Compound, Symmetry, System, Functional, Calculated smallest direct gap [eV]
Hf2ZrS6, R-3, +1% biaxial strain in the (0001) plane, HSE06@PBE, 2.504